First-principles data

According to r2SCAN+rVV10, a metal-ferroelectric-metal stack of (111)-oriented Pca2_1 Hf0.5Zr0.5O2 and Pt(111) electrodes at zero bias (6 cation planes thick, ordered alloy, fcc Pt strained to fit the film, abrupt single-domain model, polarization counted from cubic fluorite, with La in place of all the outermost cations and 1/2 O removed for each outermost cation at its top interface, polarized away from the top interface, at the interface that the polarization points toward) (remark: not checked against measurements) has a number of contacts from film Zr to electrode Pt, normalized by interface area of 15.5 per nm², a shortest Zr(film)–Pt(electrode) distance of 2.90 Å and a mean interfacial bond length between film Zr and electrode Pt of 3.35 Å.